Calculated properties

Task: estimate the hybrid DFT (HSE06) result for a Ga atom (bonded to 4 O at 1.83 to 1.94 Å; 2.8 Å from the defect's centre; 4.4 Å into the amorphous InGaZn4O7 from the interface) at an O vacancy (charge +2; 2.7 Å into the amorphous InGaZn4O7 from the interface) in a stack of amorphous HfO2 film on amorphous InGaZn4O7 (remark: one small model of the interface; includes a wider rearrangement of the stack).
Answer: IAO-derived net atomic charge q(Ga) in the ground state 0.97 e